First-principles data

crystal; symmetry; system; functional; result
In₃AlP₂As₂; P3m1; Si_As center (next to 4 In), 1/8 substitution; r²SCAN; ΔE_sub 1.64 eV
La₃Ir₂PtSn₃; P-62m; (10-10) facet, film 19.4 angstroms in thickness; PET-OMAD-S (machine-learned potential); surface energy 1.03 J/m^2
Mg4MnSTe4; I-4; (100) surface, 9.8 Å film; PBEsol; "mean nearest-neighbour distance 2.608 angstrom; separation of the film's two opposite outermost atomic planes 8.975 angstrom; minimum atomic pair distance r_min 2.472 angstrom"
CsSnSb; C2/m; neutral v_Sn center, relative to the pure elements, supercell of 36 atoms; PBEsol; formation energy 0.81 eV